DFT results

Calculations on TiTaCo$_2$Si$_2$ (P2$_1$/m, No. 11) with GGA-PBE yield an E$_{form}$ of -0.8 eV/atom.